A Ni$_{\mathrm{Si}}$ center (4-fold site) in Pt$_2$Si$_3$ in P6$_3$/mmc (1 in 18) was studied in HSE06 (remark: doubtful: it includes the strain energy of another functional's geometry), where its substitution energy equals 0.49 eV.
The (100) face of CaMgGa$_2$Al in I-4m2 (4.2 Å film) was studied in HSE06 (remark: doubtful: it includes the strain energy of another functional's geometry), where its surface energy equals 0.92 J/m².